Within PBEsol, LaYAl$_{2}$O$_{6}$ (Imm2) (remark: doubtful) is found to have an orientationally averaged effective hole mass (harmonic average) of 1.034 m_e.
A freestanding sheet of BiSbSe$_{2}$Te was studied in GLLB-SC, where its orientationally averaged effective hole mass (harmonic average) equals 0.833 m_e.